Computed values

Q: What does G0W0 with the Wannier-Mott model (from r²SCAN) give for Al5AgS8 in F-43m (remark: with the binding by the Wannier-Mott model)?
A: The computed G0W0+BSE optical gap is 2.79 eV and the lowest direct exciton energy (G0W0+BSE) is 2.83 eV.

Q: What does r2SCAN give for an In5Ag2Ba(100) slab in Immm?
A: The electron work function is 3.9 eV.